Simulation summary

crystal, symmetry, case, functional, remark, "binding energy Eb between the vacancy and the O interstitial (zero-point vibrations omitted, positive if binding is favourable) [eV]", "O–vacancy binding energy (relative to interstitial O, positive for attraction, with r2SCAN ZPE correction) [eV]"
NbN, "P-6m2, No. 187", "O bound to the Nb vacancy, O with 2 Nb and 4 N neighbors", r2SCAN+rVV10 on rescaled r2SCAN geometries, not checked against measurements, 0.87, 0.89